r2SCAN run on amorphous In2O3, O atom (bonded to 4 In at 2.04 to 2.48 Å), defect-free, quenched sample 2 (remark: such values missed their lab check; a learned potential made the glass) finished: quadrupole coupling C_Q of ¹⁷O = 3.73 MHz, field-gradient asymmetry η = 0.60
r2SCAN run on InAs in F-43m, Si on As's site at the antiphase boundary on (110), after sliding sideways from the ideal structure, charge -1 (remark: not checked against measurements) finished: segregation energy (on the site nearest the fault plane, negative if bound) = -0.462 eV
r2SCAN run on cuprous oxide in Pn-3m, defect pair of an O vacancy and a substitutional Cl impurity at the O site (V_O–Cl_O), charge -1, atom: Cu with 1 Cl at 2.15 Å and 5 Cu at 2.34 to 2.65 Å, part of the defect finished: Bader charge of Cu (ground state) = 0.18 e, change in the Bader charge of Cu (from the perfect crystal) = -0.37 e
r2SCAN+rVV10 run on ZrO2:Ti (Pca2₁, Ti on 6.25% of cation sites), 0% biaxial strain relative to the polar phase's (111) plane, lowest-energy orientation for this phase, one Zr30Ti2O64 SQS cell (remark: not checked against measurements) finished: shortest edge of the pseudocubic cell = 5.037 Å, middle edge of the pseudocubic cell = 5.064 Å, longest edge of the pseudocubic cell = 5.267 Å
r2SCAN run on H_i near the SiO2/GaN interfaces (polar faces of GaN), 5.0 Å into the GaN from interface 1, the Ga face, (0001), of GaN against SiO2, bonded to 1 N at charge +1, bonded to 3 Ga at charge -1, Fermi level at the VBM of GaN, against H2 molecules (remark: one site in one model; not checked against measurements) finished: formation energy (charge +1) = -0.22 eV, formation energy (charge 0) = 2.88 eV, formation energy (charge -1) = 4.26 eV
r2SCAN on r2SCAN+rVV10 geometries run on silicon-rich amorphous SiN:H containing 13 at.% hydrogen (modeled as Si52N56H16), reaction Si-N + NH3 → Si-NH2 + H-N of one molecule with one Si-N bond, bond selected as typical, Si–N distance 1.75 Å, first shell of 4 N for the attacked Si and 3 Si for the leaving N, Si–N–Si angles involving the bond 118°, 127° (remark: barely checked against measurements; the glass is a bond-switching model; probably about 0.2 eV too low, to judge by coupled cluster on molecules; the attacked bond doesn't fully break; a higher saddle may lie on the way) finished: transition-state energy (relative to the free gas and the empty glass) = 2.85 eV, activation barrier (from the molecule's lowest state beside the bond) = 3.20 eV
scalar-relativistic r2SCAN run on an isolated pair of neutral Ti and W atoms, lowest electronic state found, spin-unrestricted finished: expectation value of S² (1.3 Å apart) = 0.00, expectation value of S² (1.4 Å apart) = 0.00, expectation value of S² (1.5 Å apart) = 2.01, expectation value of S² (1.6 Å apart) = 2.01, expectation value of S² (1.8 Å apart) = 1.13, expectation value of S² (2 Å apart) = 2.20
transition-state theory on r2SCAN+rVV10 run on (3 NH2 + 1 NH3) per 4 top Al atoms on AlN(0001), reaction Mo(C6H6)2 → Mo(C6H6)* + C6H6, surface cell area 1.00 nm², p = 10 Pa (remark: this method missed its lab check on sticking probabilities; a lower path may exist; an upper limit; from a constrained structure, not a true saddle; the polar slab has an unscreened field; with estimated vibrations) finished: Arrhenius activation energy of the reaction from the adsorbed state (250 °C) = 2.27 eV, log10 of the prefactor of the reaction from the adsorbed state in s⁻¹ (250 °C) = 12.0, log10 of the rate constant of the reaction from the adsorbed state in s⁻¹ (250 °C) = -9.9
one-shot HSE06 on r2SCAN+rVV10 orbitals and geometries run on isolated slab with 3 metal-atom layers built from bulk ferroelectric Pca21 Hf0.5Zr0.5O2 in the (110) orientation, polarization along the c axis, alternating Hf/Zr layers, bare surfaces (remark: not checked against measurements; it may have no barrier to the lower form; only metastable; the k-mesh can miss a band edge) finished: ionisation energy (face with the higher vacuum level) = 5.91 eV, ionisation energy (face with the lower vacuum level) = 5.88 eV, electron affinity (face with the higher vacuum level) = 1.60 eV, electron affinity (face with the lower vacuum level) = 1.57 eV, calculated band gap (counting any surface states) = 4.31 eV
B3LYP-D4/C-PCM run on Si(OSiH3)3-OH + NH4⁺/F⁻ (aqueous Si–O cleavage, SiO2 cluster model), 3 additional explicit water molecules, 1 M preassociated etchant, associative pathway (remark: this method missed its lab check) finished: Gibbs energy rise at 25 °C (between the two points that set ωB97M-V's barrier) = 79.2 kJ/mol
r2SCAN + Landauer transport run on CsCl-type RuAl(110) / about 5 Å of melt-quenched TiN / CsCl-type RuAl(110) junction, ensemble mean of 3 small samples, stack listed upward from the bottom, close-packed rows parallel (remark: this method missed its lab check on sharp joins of pure metals; a learned potential made the glass; the film has reacted with the leads) finished: specific resistance = 5.04 fΩ m²
harmonic transition-state theory on rev-vdW-DF2 run on reaction IrCp(CO)2* + O* → Ir(cyclo[CCHCHCHCH])(CO)2* + OH* on Ir(111) (remark: this method missed its lab check on barriers) finished: log10 of the forward rate constant in s⁻¹ (200 °C, per site at unit coverages) = 0.9, log10 of the forward rate constant in s⁻¹ (300 °C, per site at unit coverages) = 3.2, log10 of the forward rate constant in s⁻¹ (400 °C, per site at unit coverages) = 4.8, log10 of the backward rate constant in s⁻¹ (300 °C, per site at unit coverages) = 1.8
HSE06 run on monoclinic HfO2 in P21/c, Co on Hf's site, charge +1, spin 1, about C1 symmetry, nucleus: O with 3 Hf at 2.04 to 2.17 Å, 4.01 Å from the atom with the most spin (remark: a lower, rearranged state exists; the ground state is unsure) finished: isotropic ¹⁷O hyperfine coupling a = -3.99 MHz, axial ¹⁷O hyperfine coupling b (A∥ = a + 2b) = -3.45 MHz, quadrupole coupling eQVzz/h of ¹⁷O = 1.24 MHz, field-gradient asymmetry η = 0.75, net spin on the atom (in its Voronoi cell) = 0.037 electrons, net s spin on the atom (in its PAW sphere) = 0.001 electrons
LC-ωPBE-D3(BJ)/SMD//B3LYP-D4 with no outer waters run on aqueous conversion of [Zr(NH2O)(OH)(H2O)5]²⁺ (distorted dodecahedral, singlet, ligand bound by 1 O on N and 1 amine N) to [Zr(NH2OH)(OH)2(H2O)3]²⁺ (octahedral, singlet, ligand bound by 1 O on N, protonated at amine N), balanced by liquid water; ligand, in any protonation state: hydroxylamine (remark: not checked against measurements) finished: standard Gibbs energy change at 25 °C = -1.0 kJ/mol
RPBE//r2SCAN+rVV10 run on CuI(110) surface, reaction Cu(TMEDA)* + I* → Cu vacancy + CuI(TMEDA)(g) (TMEDA = tetramethylethylenediamine) at a top Cu atom (originally bonded to 3 I), surface unit cell of 1.52 nm² (remark: not checked against measurements; includes a rearrangement of the surface; the vacancy's form may be peculiar to r2SCAN+rVV10) finished: desorption energy of the etch product = 0.29 eV
r2SCAN-D4/SMD//B3LYP-D4 run on the aqueous cleavage of the Si-N bond of SiF3-NHSiH3 (a cluster model of silicon nitride) by HF2⁻, 3 further explicit waters, etchant at 1 mol/L, associative path (remark: this method missed its lab check; the change with temperature is unreliable; ωB97M-V's Si-N barriers are far below those from measured etch rates) finished: log10 of the Eyring rate per bond in s⁻¹ (80 °C, 1 mol/L of etchant) = 8.3
r2SCAN+rVV10 run on Ga-doped rutile TiO2 with 2 Ga replacing Ti and 1 O vacancy per 8 formula units, pseudomorphic (110) film on SnO2, lowest-energy arrangement identified, space group P1, parent rutile axes, a ≤ b (remark: not checked against measurements; for one orientation of the dopants) finished: lattice constant a = 4.543 Å, lattice constant b = 4.584 Å, lattice constant c = 3.201 Å, volume per formula unit = 33.29 Å³, largest deviation of a cell angle from 90° = 2.8 degrees
transition-state theory on PBEsol with r2SCAN+rVV10's prefactor run on single cobalt adatom at a close-packed step of Cu(100) (remark: the same calculation in r2SCAN+rVV10 missed its lab check on barriers) finished: rate per path of hopping along the step's foot (25 °C) = 99000 s⁻¹, rate per path of hopping along the step's foot (100 °C) = 3.3e+06 s⁻¹, rate per path of hopping along the step's foot (250 °C) = 1.8e+08 s⁻¹, rate per path of hopping along the step's foot (400 °C) = 1.7e+09 s⁻¹
rev-vdW-DF2 on r2SCAN+rVV10 geometries run on a-C:H with 36 at.% H (modeled as C96H54), reaction C=C + H2O → C(OH)-CH of one molecule with one C=C bond, at one 1.34 Å bond picked as typical, with the attacked C bonded to 1 H and 2 C, and the double bond's other C to 1 H and 2 C at angles of 119° and 121° to the bond (remark: the same calculation in r2SCAN+rVV10 missed its lab check on reaction energies; the glass is a bond-switching model) finished: reaction energy (from the free gas and the empty glass, negative if favourable) = 0.45 eV
r2SCAN with half a core hole run on amorphous In-Ga-Zn-O (In:Ga:Zn = 1:1:2), O atom (neighbours In at 2.12 Å (which has 6 O), Zn at 2.14 Å (5 O), In at 2.16 Å (5 O), Zn at 2.17 Å (5 O)), undefected host, quenched structure no. 2, broadening width 1 eV, energies corrected to reproduce the experimental peak in ZnO (remark: not checked against measurements; a learned potential made the glass) finished: peak cross-section of the O K-edge absorption (1st of 2 peaks) = 1.07 Mb, peak cross-section of the O K-edge absorption (2nd of 2 peaks) = 0.41 Mb
LAK on r2SCAN geometries run on amorphous In-Ga-Zn-O (In:Ga:Zn = 3:1:2), In atom (bonded to 6 O; 3.84 Å from the defect) at an O vacancy holding one H (charge -1; as H on metal; the missing O was bonded to 2 In and 2 Zn; nearest metals In at 1.3 Å, In at 1.7 Å, In at 2.8 Å, Zn at 3.8 Å and Ga at 3.8 Å) (remark: such values missed their lab check, which had only other elements; a learned potential made the glass; metals trap two of the electrons, and in HSE06 such forms are almost never as stable as charge +1) finished: quadrupole coupling C_Q of ¹¹⁵In = -160 MHz
RPBE//rev-vdW-DF2 run on CH3NH2* dissociation to CH3NH* + H* at the (321) surface of molybdenum (remark: not checked against measurements) finished: reaction energy (each species adsorbed separately) = -1.18 eV
r2SCAN run on interstitial H in amorphous InGaZnO4 of low density (5.53 g/cm³), mean over sites (remark: a learned potential made the glass; not checked against measurements; some of its traps are shallow in r2SCAN, and may ionise in a larger cell) finished: energy as a hydroxyl beside two trapped electrons less that as a hydride (charge -1) = -0.45 eV
r2SCAN with a full core hole run on amorphous In-Ga-Zn oxide (In:Ga:Zn = 5:1:3), O atom (of a hydroxyl; neighbours Ga at 1.96 Å (which has 4 O), In at 2.27 Å (6 O), In at 2.30 Å (6 O); H at 1.001 Å; 1.0 Å from the defect) at interstitial H (charge +1; as a hydroxyl; nearest metals Zn at 2.4 Å, In at 2.6 Å, Ga at 2.6 Å, In at 2.8 Å and In at 3.1 Å), 1 eV broadening, energy scale calibrated to ZnO's measured peak (remark: such values missed their lab check; a learned potential made the glass) finished: onset of the O K-edge absorption (where the cross-section reaches 0.25 Mb) = 533.80 eV, centroid of the O K-edge absorption (over 528 to 548 eV) = 539.45 eV, peak energy of the O K-edge absorption (1st of 2 peaks) = 536.0 eV, peak energy of the O K-edge absorption (2nd of 2 peaks) = 539.6 eV
RPBE//rev-vdW-DF2 run on SiH3 on acac-precovered Rh(111) (1.3 acac/nm²), 1.57 nm² cell, acac: acetylacetonate (remark: the same calculation in rev-vdW-DF2 missed its lab check on clean surfaces; a bond is so stretched that an adsorbate may be little more than its pieces; an adsorbed state may be short-lived) finished: formation energy (against SiH4(g) and H2(g)) = -1.50 eV
r2SCAN+rVV10 run on α-cristobalite SiO2(101) with 4.9 single silanols per nm², band of the O-H stretch of hydrogen-bonded OH bonded to Si (the lower in wavenumber of 2 such; one mode per cell) at the reacting site after the step O-SiH2I* + H2O → O-SiH2(OH)* + HI (earlier: SiH2I2 binds at O-H and loses I as HI), 1.6 nm² cell (remark: the product may have lower forms) finished: mean length of the stretching bonds = 0.980 Å, Cartesian force constant between the bond's two atoms (along the bond) = 41.0 eV/Å², hydrogen-bond length from H to O = 1.81 Å
r2SCAN on rescaled PBEsol geometries run on cobalt aluminide in Pm-3m, freestanding 0.71 nm (100) film, 5 atomic layers, symmetric Al termination (remark: not checked against measurements) finished: excess energy over the bulk crystal (0 K, surplus atoms referred to Al metal) = 0.259 eV/atom, excess energy per nominal surface area (0 K, surplus atoms referred to Al metal) = 1.30 J/m²
scalar-relativistic ωB97M-V run on an isolated pair of neutral N and S atoms, lowest electronic state found, relative to the separate atoms (remark: not checked against measurements) finished: interaction energy (0.8 Å apart) = 66.89 eV, interaction energy (0.9 Å apart) = 34.71 eV, interaction energy (1 Å apart) = 15.81 eV, interaction energy (1.1 Å apart) = 5.099 eV, interaction energy (1.2 Å apart) = -0.702 eV, interaction energy (1.3 Å apart) = -3.597 eV
r2SCAN run on Pca21-phase HfO2 in which Zr fills adjacent cation planes normal to b in turn, on 25% of the cation sites, 0 GPa, relaxed Hf24Zr8O64 supercell, single domain, 1-axis on the long axis, 3-axis on the polarization vector as defined from cubic fluorite (remark: not checked against measurements) finished: elastic constant C44 = 94 GPa, elastic constant C55 = 92 GPa, elastic constant C66 = 134 GPa
r2SCAN run on amorphous In-Ga-Zn oxide (In:Ga:Zn = 1:3:2), O atom (bonded to 1 In, 1 Ga and 2 Zn; 2.94 Å from the defect) at interstitial H (charge -1; as H on metal; nearest metals Zn at 1.6 Å, Ga at 2.2 Å, Zn at 2.7 Å, Ga at 2.9 Å and In at 3.0 Å) (remark: not checked against measurements; a learned potential made the glass; usually not the lowest form at this charge; without the cell's charged background, about 0.2 eV higher per unit of positive charge; with the core hole its sign may differ) finished: initial-state O 1s binding-energy shift (relative to its element's mean in the defect-free film) = -0.30 eV, initial-state O 1s binding-energy shift (relative to the same atom without the defect) = -0.23 eV
r2SCAN-D4/SMD//B3LYP-D4 with no outer waters run on uptake of one C4H6O6 molecule by [B(OH)3](aq) to produce [B(C4H4O6)(OH)](aq) with loss of 2 H2O, ligand, in any protonation state: L-tartrate (remark: not checked against measurements, and ωB97M-V/SMD's mean absolute error on binding constants is 8.1 log units) finished: log10 of the equilibrium constant at 25 °C = -3.6
r2SCAN run on alpha-Al2O3 in R-3c, Bi on Al's site, charge +2, atom: O with 3 Al at 1.87 to 2.05 Å and 1 Bi at 2.01 Å, 2.0 Å from the defect finished: Bader charge of O (ground state) = -1.41 e, change in the Bader charge of O (from the perfect crystal) = 0.26 e